First-principles data

| crystal | case | functional | remark | result |
|---|---|---|---|---|
| acid dissociation [Al(C4H4O6)(H2O)4]⁺(aq) ⇌ [Al(C4H3O6)(H2O)3](aq) + H2O + H⁺(aq) | ligand, in any protonation state: L-tartrate | PBE0-D3(BJ)/SMD//B3LYP-D4 with 12 explicit outer waters | the same calculation in ωB97M-V/SMD missed its lab check; the method's mean absolute error on like measurements is 2.2 log units | dissociation constant (pKa, 25 °C) 0.8 |
| the aqueous equilibrium [ZrCl3(OH)(H2O)2] ⇌ [ZrCl3(OH)2(H2O)]⁻ + H⁺ | - | r²SCAN-D4/SMD//B3LYP-D4 with no outer waters and a literature proton hydration energy | the same calculation in ωB97M-V/SMD missed its lab check; the method's mean absolute error on like measurements is 4.0 log units | dissociation constant (pKa, 25 °C) 1.1 |
| deprotonation of aqueous [MoO2Cl(OH)(H2O)2] to give [MoO3Cl]⁻, 2 H2O and H⁺ | - | ωB97M-V/C-PCM//B3LYP-D4 with no outer waters and a literature proton hydration energy | the same calculation in ωB97M-V/SMD missed its lab check | dissociation constant (pKa, 25 °C) -3.2 |
| the aqueous equilibrium C2H8O7P2 ⇌ C2H7O7P2⁻ + H⁺ | ligand, in any protonation state: 1-hydroxyethane-1,1-diphosphonate | r²SCAN-D4/SMD//B3LYP-D4 with 12 explicit outer waters | the method's mean absolute error on like measurements is 2.0 log units | dissociation constant (pKa, 25 °C) 2.3 |
| aqueous deprotonation reaction [GaF2(H2O)4]⁺ → [GaF2(OH)(H2O)3] + H⁺ | - | r²SCAN-D4/SMD//B3LYP-D4 with no outer waters and a literature proton hydration energy | the same calculation in ωB97M-V/SMD missed its lab check; the method's mean absolute error on like measurements is 4.0 log units | dissociation constant (pKa, 25 °C) 4.7 |
| H⁺ release by C6H10N3O2⁺ in water to form its conjugate base C6H9N3O2 | ligand, in any protonation state: L-histidinate | ωB97M-V/SMD//B3LYP-D4 with no outer waters and a literature proton hydration energy | this method missed its lab check; the method's mean absolute error on like measurements is 3.0 log units | dissociation constant (pKa, 25 °C) 4.1; standard-state reaction Gibbs free energy (25 °C) 23.4 kJ/mol |
| the aqueous equilibrium [Co(H2O2)(O2)(H2O)4]⁺ ⇌ [Co(HO2)(O2)(H2O)4] + H⁺ | ligand, in any protonation state: peroxide | r²SCAN-D4/SMD//B3LYP-D4 with 12 explicit outer waters | the same calculation in ωB97M-V/SMD missed its lab check; the method's mean absolute error on like measurements is 2.6 log units; a ligand is largely a radical, so the oxidation state is only formal | dissociation constant (pKa, 25 °C) 3.8 |
| aqueous deprotonation reaction [PdCl(H2O)3]⁺ → [PdCl(OH)(H2O)2] + H⁺ | - | r²SCAN-D4/SMD//B3LYP-D4 with no outer waters and a literature proton hydration energy | the same calculation in ωB97M-V/SMD missed its lab check; the method's mean absolute error on like measurements is 4.0 log units | dissociation constant (pKa, 25 °C) 0.2 |
| the aqueous equilibrium [WO2(O2)(OH)]⁻ ⇌ [WO3(O2)]²⁻ + H⁺ | ligand, in any protonation state: peroxide | r²SCAN-D4/SMD//B3LYP-D4 with 12 explicit outer waters | the same calculation in ωB97M-V/SMD missed its lab check; the method's mean absolute error on like measurements is 2.6 log units | dissociation constant (pKa, 25 °C) 4.9 |
| the aqueous equilibrium C6H7O7⁻ ⇌ C6H6O7²⁻ + H⁺ | ligand, in any protonation state: citrate | LC-ωPBE-D3(BJ)/SMD//B3LYP-D4 with no outer waters and a literature proton hydration energy | the same calculation in ωB97M-V/SMD missed its lab check; the method's mean absolute error on like measurements is 3.8 log units | dissociation constant (pKa, 25 °C) 4.6 |
| H⁺ release from H2SO3 forming HSO3⁻ in aqueous medium | ligand, in any protonation state: sulfite | PBE0-D3(BJ)/SMD//B3LYP-D4 with no outer waters and a literature proton hydration energy | the same calculation in ωB97M-V/SMD missed its lab check; the method's mean absolute error on like measurements is 3.8 log units | dissociation constant (pKa, 25 °C) -0.4 |
| aqueous-phase deprotonation step [Sb(C2H3O2)(OH)2(H2O)] → [Sb(C2H3O2)(OH)3]⁻ + H⁺ | ligand, in any protonation state: acetate | PBE0-D3(BJ)/SMD//B3LYP-D4 with no outer waters and a literature proton hydration energy | the same calculation in ωB97M-V/SMD missed its lab check; the method's mean absolute error on like measurements is 4.1 log units | dissociation constant (pKa, 25 °C) 7.9 |
| aqueous-phase deprotonation reaction [Cd(C3H4N2)(H2O)5]²⁺ → [Cd(C3H3N2)(H2O)5]⁺ + H⁺ | ligand, in any protonation state: pyrazole | r²SCAN-D4/SMD//B3LYP-D4 with 12 explicit outer waters | the same calculation in ωB97M-V/SMD missed its lab check; the method's mean absolute error on like measurements is 2.6 log units | dissociation constant (pKa, 25 °C) 8.6 |
| aqueous-phase deprotonation reaction [Al(C3H3O4)(H2O)4]²⁺ → [Al(C3H2O4)(H2O)4]⁺ + H⁺ | ligand, in any protonation state: malonate | ωB97M-V/SMD//B3LYP-D4 with no outer waters and a literature proton hydration energy | this method missed its lab check; the method's mean absolute error on like measurements is 4.1 log units | dissociation constant (pKa, 25 °C) -6.6; standard-state reaction Gibbs free energy (25 °C) -37.8 kJ/mol |
| reaction [Hf(C2O4)(OH)2(H2O)3](aq) ⇌ [Hf(C2O4)(OH)3(H2O)]⁻(aq) + H2O + H⁺(aq) | ligand, in any protonation state: oxalate | r²SCAN-D4/SMD//B3LYP-D4 with 12 explicit outer waters | the same calculation in ωB97M-V/SMD missed its lab check; the method's mean absolute error on like measurements is 2.6 log units | dissociation constant (pKa, 25 °C) 6.4 |
| aqueous-phase deprotonation reaction [TiO(C2H4O2)(H2O)4]²⁺ → [TiO(C2H3O2)(H2O)4]⁺ + H⁺ | ligand, in any protonation state: acetate | PBE0-D3(BJ)/SMD//B3LYP-D4 with no outer waters and a literature proton hydration energy | the same calculation in ωB97M-V/SMD missed its lab check; the method's mean absolute error on like measurements is 4.1 log units | dissociation constant (pKa, 25 °C) -4.8 |
| the aqueous equilibrium [MoO2(C4H4O6)(OH)(H2O)]⁻ ⇌ [MoO2(C4H3O6)(OH)(H2O)]²⁻ + H⁺ | ligand, in any protonation state: L-tartrate | PBE0-D3(BJ)/SMD//B3LYP-D4 with no outer waters and a literature proton hydration energy | the same calculation in ωB97M-V/SMD missed its lab check; the method's mean absolute error on like measurements is 4.1 log units | dissociation constant (pKa, 25 °C) 4.1 |
| aqueous-phase deprotonation step [Au(OH)3(H2O)] → [Au(OH)4]⁻ + H⁺ | - | LC-ωPBE-D3(BJ)/SMD//B3LYP-D4 with no outer waters and a literature proton hydration energy | the same calculation in ωB97M-V/SMD missed its lab check; the method's mean absolute error on like measurements is 4.1 log units | dissociation constant (pKa, 25 °C) 3.9 |
| aqueous-phase deprotonation reaction [Ga(C2H3O2)(H2O)5]²⁺ → [Ga(C2H3O2)(OH)(H2O)4]⁺ + H⁺ | ligand, in any protonation state: acetate | LC-ωPBE-D3(BJ)/SMD//B3LYP-D4 with no outer waters and a literature proton hydration energy | the same calculation in ωB97M-V/SMD missed its lab check; the method's mean absolute error on like measurements is 4.1 log units | dissociation constant (pKa, 25 °C) 1.0 |
| reaction [In(C6H5O7)(H2O)4](aq) ⇌ [In(C6H5O7)(OH)(H2O)2]⁻(aq) + H2O + H⁺(aq) | ligand, in any protonation state: citrate | r²SCAN-D4/SMD//B3LYP-D4 with 12 explicit outer waters | the same calculation in ωB97M-V/SMD missed its lab check; the method's mean absolute error on like measurements is 2.6 log units | dissociation constant (pKa, 25 °C) 2.5 |
| the aqueous equilibrium [Cd(C3H4N2)(H2O)5]²⁺ ⇌ [Cd(C3H4N2)(OH)(H2O)4]⁺ + H⁺ | ligand, in any protonation state: imidazole | ωB97M-V/SMD//B3LYP-D4 with 12 explicit outer waters plus a DLPNO-CCSD(T) correction found without them | the same calculation in ωB97M-V/SMD missed its lab check; the method's mean absolute error on like measurements is 1.9 log units | dissociation constant (pKa, 25 °C) 8.9 |
| the aqueous equilibrium [GeF2(OH)3]⁻ + H2O ⇌ [GeF2(OH)4]²⁻ + H⁺ | - | PBE0-D3(BJ)/SMD//B3LYP-D4 with no outer waters and a literature proton hydration energy | the same calculation in ωB97M-V/SMD missed its lab check; the method's mean absolute error on like measurements is 4.1 log units | dissociation constant (pKa, 25 °C) 20.4 |
| loss of H⁺ and 2 H2O from [Zn(CH2N5)(H2O)5]⁺ in water to give [Zn(CH2N5)(OH)(H2O)2] | ligand, in any protonation state: 5-aminotetrazolate | ωB97M-V/SMD//B3LYP-D4 with 12 explicit outer waters | this method missed its lab check; the method's mean absolute error on like measurements is 1.6 log units | dissociation constant (pKa, 25 °C) 8.6; standard-state reaction Gibbs free energy (25 °C) 49.3 kJ/mol |
| aqueous-phase deprotonation step [Ag(HSO4)(H2O)3] → [Ag(SO4)(H2O)3]⁻ + H⁺ | ligand, in any protonation state: sulfate | r²SCAN-D4/SMD//B3LYP-D4 with 12 explicit outer waters | the same calculation in ωB97M-V/SMD missed its lab check; the method's mean absolute error on like measurements is 2.6 log units | dissociation constant (pKa, 25 °C) 1.0 |
| deprotonation of aqueous [Ga(NH3)2(H2O)4]³⁺ to give [Ga(NH3)2(OH)(H2O)3]²⁺ and H⁺ | - | r²SCAN-D4/SMD//B3LYP-D4 with 12 explicit outer waters | the same calculation in ωB97M-V/SMD missed its lab check; the method's mean absolute error on like measurements is 2.6 log units | dissociation constant (pKa, 25 °C) 0.6 |
| aqueous-phase deprotonation step [SbF(OH)2(H2O)] → [SbF(OH)3]⁻ + H⁺ | - | ωB97M-V/SMD//B3LYP-D4 with 12 explicit outer waters | this method missed its lab check; the method's mean absolute error on like measurements is 1.6 log units | dissociation constant (pKa, 25 °C) 6.6; standard-state reaction Gibbs free energy (25 °C) 37.6 kJ/mol |
| the aqueous equilibrium [Hg(NH3)(H2O)5]²⁺ ⇌ [Hg(NH3)(OH)(H2O)2]⁺ + 2 H2O + H⁺ | - | ωB97M-V/SMD//B3LYP-D4 with 12 explicit outer waters | this method missed its lab check; the method's mean absolute error on like measurements is 1.6 log units | dissociation constant (pKa, 25 °C) 3.0; standard-state reaction Gibbs free energy (25 °C) 16.9 kJ/mol |
| acid dissociation [Cu(C2H3N3)(H2O)2]⁺(aq) ⇌ [Cu(C2H3N3)(OH)](aq) + H2O + H⁺(aq) | ligand, in any protonation state: 1,2,4-triazole | ωB97M-V/C-PCM//B3LYP-D4 with no outer waters and a literature proton hydration energy | the same calculation in ωB97M-V/SMD missed its lab check | dissociation constant (pKa, 25 °C) 6.2 |
| the aqueous equilibrium [WO(OH)3(H2O)2] ⇌ [WO(OH)4(H2O)]⁻ + H⁺ | - | r²SCAN-D4/SMD//B3LYP-D4 with 12 explicit outer waters | the same calculation in ωB97M-V/SMD missed its lab check; the method's mean absolute error on like measurements is 2.6 log units | dissociation constant (pKa, 25 °C) 4.7 |
| the aqueous equilibrium [Ti(OH)(H2O)5]³⁺ ⇌ [TiO(H2O)5]²⁺ + H⁺ | - | r²SCAN-D4/SMD//B3LYP-D4 with no outer waters and a literature proton hydration energy | the same calculation in ωB97M-V/SMD missed its lab check; the method's mean absolute error on like measurements is 4.0 log units | dissociation constant (pKa, 25 °C) -15.2 |
| aqueous-phase deprotonation step [WO2(C2H4NO2)(OH)(H2O)] → [WO2(C2H4NO2)(OH)2]⁻ + H⁺ | ligand, in any protonation state: glycinate | ωB97M-V/SMD//B3LYP-D4 with 12 explicit outer waters plus a DLPNO-CCSD(T) correction found without them | the same calculation in ωB97M-V/SMD missed its lab check; the method's mean absolute error on like measurements is 1.9 log units | dissociation constant (pKa, 25 °C) 3.9 |
| aqueous-phase deprotonation step [Si(C6H6O7)(OH)2(H2O)] → [Si(C6H6O7)(OH)3]⁻ + H⁺ | ligand, in any protonation state: citrate | r²SCAN-D4/SMD//B3LYP-D4 with no outer waters and a literature proton hydration energy | the same calculation in ωB97M-V/SMD missed its lab check; the method's mean absolute error on like measurements is 4.0 log units | dissociation constant (pKa, 25 °C) -0.5 |